[PBEsol+U] manganese hexafluorozirconate (MnZrF6) [R-3, #148] (remark: doubtful: it relaxed to a cell whose proportions differ from the given one's by over 8%; without LO-TO splitting): top optical phonon = 608 cm⁻¹
[DFT-LDA] Bi1 Na1 Rb2 [P6_3/mmc, #194] (remark: without LO-TO splitting): top optical phonon = 145 cm⁻¹